Fe2InO4 (R-3m): calculated and measured properties

Lattice constant c. Calculations give 25.29 Å with DFT (PBEsol). Measurements give 26.2 Å ((1,1)-type) and 26.08 Å ((1,1)-type).

Lattice constant a. Calculations give 3.368 Å with DFT (PBEsol). In the lab it is 3.337 Å ((1,1)-type).